FeWO4Cl (P4/nmm, No. 129) | r²SCAN+U+rVV10 shifted to the HSE06 gap | ordinary index n_o at 589 nm (E ⊥ c) 2.05 | refractive index n_c at 589 nm 2.14